Formula & Space group & System & Functional & Change of the net moment by a vacancy [μB] \\
\hline
tetragonal FeMnSr₂O₆ & P4/mmm, tetragonal & neutral V_O defect & r2SCAN+U & -0.26 \\
tetragonal La₃Si₆N₁₁ & P4bm, tetragonal & neutral V_N defect & r2SCAN & 1 \\